La3BiS2 [P-3m1] was studied in hybrid DFT (HSE06), where its calculated electronic band gap Eg with SOC included equals 0.00 eV.
Within r²SCAN+U, MnGe2O6 [C2/c] is found to have an E_hull of 122 meV/atom and a crystallographic density Dx of 4.58 g cm⁻³.
Within DFT (r2SCAN), Sc2MgC [P63/mmc] is found to have a magnitude of e²qQ/h at the Mg site of 5.76 MHz, a highest ν_NQR(Mg) of 1.73 MHz, an electric field gradient Vzz at C of 0.59 ×10²¹ V/m² and a (Vxx − Vyy)/Vzz at the C site of 0.00.
CaCrB3O7 [Cmme] was studied in r²SCAN+U, where its magnetization M equals 0.25 Bohr magnetons per atom.
Pd8ZnBi2 [C2/m] was studied in DFT (r2SCAN), where its Drude plasma frequency equals 3.91 eV, its Fermi velocity vF (rms) equals 4.81 ×10⁵ m/s, its resistivity–mean free path product (ρλ) equals 16.5 ×10⁻¹⁶ Ω m², its minimum plasma frequency equals 3.55 eV, its maximum plasma energy ħω_p equals 4.16 eV and its resistivity–mean free path product along the best axis equals 15.1 ×10⁻¹⁶ Ω m².
Within r²SCAN+rVV10 shifted to the HSE06 gap, Li3VO4·8H2O [Pc] is found to have a direct-transition absorption onset at α = 1 × 10⁴ cm⁻¹ of 5.72 eV, a calculated onset energy in excess of the band gap Eg of 0.01 eV, a direct-transition absorption onset at α = 10 × 10⁴ cm⁻¹ of 5.80 eV, a direct-transition absorption coefficient α(589 nm) of 0.00 per μm and an ideal solar cell efficiency for a 0.5 μm thick absorber with direct absorption only of 0.0 %.
Within r²SCAN+rVV10 shifted to the HSE06 gap, RbHoMgBr6 [P-31c] (remark: 4f levels left out) is found to have a direct-transition absorption onset at α = 1 × 10⁴ cm⁻¹ of 5.72 eV, a calculated onset energy in excess of the band gap Eg of 0.03 eV, a direct-transition absorption onset at α = 10 × 10⁴ cm⁻¹ of 5.87 eV, a direct-transition absorption coefficient α(589 nm) of 0.00 per μm and an ideal solar cell efficiency for a 0.5 μm thick absorber with direct absorption only of 0.0 %.
AgP2 [P21/c] was studied in DFT (r2SCAN), where its energy separation between the two highest valence bands equals 0.97 eV.
Cu13SnVAs2S16 [Cc] was studied in DFT (r2SCAN), where its calculated electronic band gap Eg with SOC included equals 0.34 eV.
Within DFT (r2SCAN), Nb4AuInC2 [P-6m2] is found to have an E_f of -0.51 eV per atom.
Within DFT (r2SCAN), MgVNi6 [P4/mmm] is found to have a ρλ along the worst axis of 26.2 ×10⁻¹⁶ Ω m² and a transport spin polarization Pt of -18 %.
Ba6IrS2I3 [C2/m] was studied in hybrid DFT (HSE06), where its largest sphere-integrated Ir moment magnitude equals 0.14 μ_B.
Within r²SCAN+rVV10, Co(C2H8N2)(C2O4) [P-1] is found to have a C 2p orbital occupancy per atom of 2.2, a carbon 2p band centre (filled states only, valence band top at zero) of -6.38 eV, an O 2p orbital occupancy per atom of 4.7 and an oxygen 2p band centre (filled states only, valence band top at zero) of -5.00 eV.
Zr3Cu4Zn4 [Immm] was studied in DFT (r2SCAN), where its average QTAIM atomic volume of Zr equals 14.9 Å³, its average QTAIM atomic volume of Cu equals 15.9 Å³ and its average QTAIM atomic volume of Zn equals 15.3 Å³.
Within r²SCAN+rVV10, CsNaHgSe [P4/nmm] is found to have an E_f of -0.91 eV per atom.
Pd6CuSb2 [C2/m] was studied in DFT (r2SCAN), where its shortest Pd–Cu distance equals 2.62 Å and its shortest Pd–Sb distance equals 2.67 Å.